## LaMgZnNbN4 [I-4]
HSE results
calculated least direct gap: 3.59 eV
calculated band gap with spin-orbit coupling: 3.05 eV

## rhombohedral Hf₆TaN₇ [R3̄, rhombohedral]
r²SCAN results
shear modulus: 158 GPa
Young's modulus: 401 GPa

## orthorhombic Ca₂Bi₂O₇ [Imma, orthorhombic], gap: HSE06, wavelength: 430, thickness: 400
r2SCAN with spin-orbit coupling, by independent particles and with the shift to HSE06's gap results
spread of the onset of absorption between polarisations with spin-orbit coupling: 0.23 eV
absorption coefficient at 430 nm with spin-orbit coupling: 5.54 per μm
limiting solar efficiency of a film 400 nm thick with spin-orbit coupling: 15.8 %
electronic permittivity by independent particles with spin-orbit coupling: 4.57

## TiTa2W3RuOs2Sn [P4/nmm]
r²SCAN results
formation energy: -0.32 eV per atom

## NaSb5Te8 [P2/m]
HSE results
calculated band gap: 0.54 eV

## orthorhombic Sr₂AgInP₂H₂ [Pmna, orthorhombic]
r²SCAN results
magnetic moment: 0.00 μB per atom

## orthorhombic Sn₄GeSbI [F222, orthorhombic]
r²SCAN results
volume: 33.1 Å³ per atom

## CaLaCo2H6 [Fm-3m]
r²SCAN results
magnetic moment: 0.00 μB per atom

## tetragonal TiNbN [P4/mmm, tetragonal]
GGA-PBEsol results
magnetic moment: 0.00 μB per atom

## orthorhombic AuO₂ [Pnnm, orthorhombic]
r²SCAN results
volume: 14.1 Å³ per atom

## monoclinic Ge₃Te₅S [Cc, monoclinic], (010) surface plane
r²SCAN results
surface energy: 0.32 J/m²

## triclinic Ni₅O₈ [P1̄, triclinic]
r2SCAN+U results
shear modulus: 86 GPa
Young's modulus: 223 GPa

## tetragonal Ni₅SiTe₂ [I4/mmm, tetragonal]
r2SCAN+rVV10 results
bulk modulus: 53 GPa

## triclinic AgAuAs₂Te₂ [P1̄, triclinic]
strained cells' levels (r2SCAN, without spin-orbit coupling) results
holes' deformation potential: 2.5 eV

## In3GaN4 [I-42m]
r²SCAN results
volume: 14.4 Å³ per atom

## tetragonal AuHgCd₂ [I4/mmm, tetragonal]
r2SCAN, from the Fermi surface results
mean plasma frequency: 8.62 eV

## AgFeV2O7 [P-1]
r2SCAN+U results
bulk modulus: 90 GPa

## cubic YCuZn₁₂ [Fm3̄c, cubic], spin-orbit: if heavy
r²SCAN results
phonon-limited resistivity at 300 K along the best direction in r2SCAN, with any correction for spin-orbit coupling: 16.95 μΩ cm
ratio of the highest to the lowest resistivity by direction in r2SCAN, with any correction for spin-orbit coupling: 1.00
phonon-limited resistivity at 77 K by Ziman's formula in r2SCAN, with any correction for spin-orbit coupling: 3.04 μΩ cm
rise of the phonon-limited resistivity with temperature at 300 K in r2SCAN, with any correction for spin-orbit coupling: 0.354 % per K
Drude lifetime of the electrons at 300 K in r2SCAN, with any correction for spin-orbit coupling: 22.4 fs
plasma energy in r2SCAN, with any correction for spin-orbit coupling: 3.59 eV

## Cu3Au3Ta2Se8 [C222]
perturbation theory (r2SCAN) results
electronic permittivity, as AMSET was given it: 7.0

## hexagonal Y₃InS₂ [P6₃/mmc, hexagonal]
r²SCAN results
density: 5.16 g/cm³
energy above competing phases: 27 meV/atom
cohesive energy: 5.14 eV/atom
states at Fermi level: 0.51 per eV per atom

## monoclinic Fe₂Al₂SiTe₂ [P2₁/m, monoclinic]
r²SCAN results
formation energy: -0.30 eV per atom

## orthorhombic BaAu₂SnTe₄ [C222₁, orthorhombic]
r²SCAN results
formation energy: -0.67 eV per atom

## TiNiPt2 [P4/mmm], wavelength: 633, thickness: 10
r2SCAN, for the best-conducting or the mean polarisation results
remark: above a zero of ε1 at 0.33 eV that is too damped to count
energy of the lowest plasmon for the best-conducting or the mean polarisation: 22.12 eV

## triclinic PdPo₇O₁₆ [P1, triclinic]
HSE results
calculated band gap: 1.95 eV